We ran PBEsol on r2SCAN+rVV10 geometries on a shorted metal-ferroelectric-metal structure of Pca2_1 Hf0.5Zr0.5O2(001) with W(110) as top and bottom electrodes (8 cation planes thick, ordered alloy, bcc W strained to fit the film, abrupt single-domain model, polarization counted from cubic fluorite, with 1/2 O removed for each outermost cation at its top interface, polarized away from the top interface) (remark: not checked against measurements) and found that its out-of-plane electric field in the film (negative if it opposes the polarization) is 1.4 MV/cm.
We ran ωB97X-D3(BJ) on gaseous Rh(C5Me5)(CO)2 (name: dicarbonyl(pentamethylcyclopentadienyl)rhodium) and found that its Hirshfeld charge on the Rh atom is 0.21 e, its Hirshfeld charge on the pentamethylcyclopentadienyl ligand is -0.02 e and its Hirshfeld charge on each carbonyl ligand is -0.09 e.
We ran optB88-vdW//rev-vdW-DF2 on SiH2I2 adsorbed on C49 TiSi2(021) with Si termination (a < c < b setting) (remark: the same calculation in rev-vdW-DF2 missed its lab check) and found that its adsorption energy (negative if bound) is -0.59 eV and its formation energy (against HI(g), SiH4(g) and H2(g)) is -1.96 eV.
When the reaction Si2H6* → 2 SiH3* on Si-terminated TiSi(210) (axes b < c < a) is calculated with harmonic transition-state theory on rev-vdW-DF2 (remark: this method missed its lab check on barriers), the log10 of the backward rate constant in s⁻¹ (300 °C, per site at unit coverages) is 7.5 and the log10 of the reaction probability per collision from the gas (300 °C) is 0.0.
We ran HSE06 on r2SCAN geometries on a Ga atom (bonded to 4 O; 3.27 Å from the defect) at interstitial H (charge +1; as a hydroxyl; nearest metals Zn at 2.3 Å, Ga at 2.5 Å, In at 2.7 Å, Zn at 2.8 Å and Ga at 3.0 Å) in a-InGaZnO (In:Ga:Zn = 1:2:1) (remark: such values missed their lab check; a learned potential made the glass; includes a lasting rearrangement of the glass) and found that its quadrupole coupling C_Q of ⁷¹Ga is 16.9 MHz.
When the reaction SiHCl3* → SiCl3* + H* on Ni-terminated δ-Ni2Si(100) (axes b < a < c) is calculated with rev-vdW-DF2 (remark: not checked against measurements), the reaction energy (each species adsorbed separately) is -0.25 eV.
We ran PBE0-D3(BJ)//ωB97X-D3(BJ) on the reaction SnF4(thf)(g) + e⁻ → SnF3(thf)⁻(g, loosely bound fragments) + F(g) (thf: tetrahydrofuran) (remark: not checked against measurements) and found that its thermochemical threshold energy at 0 K is 0.93 eV.
When polar orthorhombic (Pca21) ZrO2 with Al on 12.5% of the cation sites and compensating vacancies on 3.12% of the O sites (stress-free, one quasi-random Zr28Al4O62 cell, uniform polarization reversal with oxygen crossing the cation planes, through Pbcm) is calculated with r²SCAN (remark: the same calculation in r2SCAN+rVV10 missed its lab check; the polar phase is strongly distorted; real films switch at far lower fields), the intrinsic coercive field from the path's steepest slope (forward) is 19.2 MV/cm and the intrinsic coercive field from the path's steepest slope (backward) is 14.7 MV/cm.
When F_O in amorphous In-Ga oxide (In:Ga = 1:5) (charge state +1, fluoride ion, F–Ga bond lengths 1.98 and 2.08 Å) is calculated with r²SCAN (remark: a learned potential made the glass), the highest harmonic wavenumber of the defect's atoms, with the host held is 402 cm-1 and the Bader charge of that F is -0.81 e.
We ran B2GP-PLYP-D3(BJ)//ωB97X-D3(BJ) on Rh atom loss on electron ionization of gas-phase Rh(O2CH) (giving rearranged O2CH⁺ + 2e⁻) (remark: not checked against measurements; a ground state's spin is unsure; an atom's spin-orbit lowering may be too small) and found that its thermochemical threshold energy at 0 K is 11.17 eV.
When wurtzite AlN doped with 50% In on the cation sites (fully relaxed Al24In24N48 supercell, one special quasi-random structure) is calculated with r²SCAN (remark: not checked against measurements), the lattice constant a is 3.322 Å and the lattice constant c is 5.350 Å.
We ran r2SCAN+rVV10 on Hf0.5Zr0.5O2 with molybdenum on 12.5% of its cation sites and charge-compensating vacancies on 6.25% of its cation sites, in the polar orthorhombic Pca2_1 phase (σ = 0, Zr14Hf12Mo4O64 SQS (one configuration), monodomain, direction 1 = longest axis, direction 3 = +P defined from the fluorite structure) (remark: functionals disagree widely) and found that its clamped-ion piezoelectric constant e33 is 0.36 C/m² and its internal-strain part of the piezoelectric constant e33 is -1.56 C/m².